Simulation summary

| crystal | system | functional | elastic strain energy [meV atom⁻¹] | uniaxial stress as force per unit width (positive for tension) [N/m] |
|---|---|---|---|---|
| PdPtSe2S2 | sheet, +2.25% uniaxial strain along a shortest lattice vector | GGA-PBEsol | 4.142 | 1.194 |